[r2SCAN] TiC in Fm-3m, Ar trapped at a vacancy of C, Ar next to 6 Ti and 12 C: minimum Ar-Ti distance = 2.42 Å, minimum Ar-C distance = 3.05 Å, distance from Ar to the nearest ideal C lattice site (vacant) = 0.00 Å